cleavage of H2O2* to 2 OH* on Rh(111) at 1.9 EtCp nm⁻² precoverage, periodic surface cell of 1.57 square nanometres by optB88-vdW//rev-vdW-DF2 (remark: the same calculation in rev-vdW-DF2 missed its lab check on clean surfaces' barriers; the top lies below the separated reactants or products) → Ea from the adsorbed reactant -0.04 eV, reverse barrier referenced to the products adsorbed separately 2.83 eV